Simulation summary

Crystal	System	Method	Remark	Transition level above valence band of amorphous La2O3 (+1/0) [eV]	Transition level below conduction band of amorphous La2O3 (+1/0) [eV]	Transition level above valence band of amorphous SiO2 (+1/0) [eV]	Transition level below conduction band of amorphous SiO2 (+1/0) [eV]
O_i near the a-La₂O₃/a-SiO₂ interface	within amorphous La₂O₃, 1.8 Å off interface 1, attached to 4 La in charge state q = +2, to 4 La in charge state q = -2	HSE06	one site in one model; a metastable level; the defect moves or rebonds away from this site; not converged with the cell's size; this method missed its lab check	0.83	3.90	2.91	4.56